Compound  System  Functional  Remark  net Ir atom uptake per ALD cycle at 100 °C [atoms/nm²]  net Ir atom uptake per ALD cycle at 200 °C [atoms/nm²]  net Ir atom uptake per ALD cycle at 300 °C [atoms/nm²]  net Ir atom uptake per ALD cycle at 400 °C [atoms/nm²]
thermal ALD of Ir on Ir(111) using CpIr(1,3-butadiene) and HCHO  doses: 10 Pa for 2 s then 100 Pa for 10 s, with 5 s purges  a mean-field microkinetic model on r2SCAN+rVV10//rev-vdW-DF2 (worse than guessing on published processes)  this model missed its lab check; the model has no sink for the precursor's carbon, so any that stays limits growth; no growth of Ir, with solid C favoured; that may be false, as this functional puts deposition too far uphill  0.00  0.00  0.00  0.0060